Calculated properties

Task: estimate the r²SCAN+rVV10 result for the reaction [C7H7N]H* + Hf(NMe2)4 → [C7H7N]Hf(NMe2)3* + HNMe2 (Hf(NMe2)4 = tetrakis(dimethylamido)hafnium) at a full inhibitor layer of p-toluidine (bound by toluidine + OH* → C7H8N* + H2O; 4.2 per nm²), less one molecule per cell, on amorphous HfO₂ with 6.7 OH per 100 Å² of surface (1.19 nm² surface unit cell) (remark: an unconfirmed saddle; one patch of a glass that a learned potential made; other bonds change too).
Answer: Bader charge of the reacting H atom at the transition state 0.47 e and Bader charge of the reacting Hf atom at the transition state 2.44 e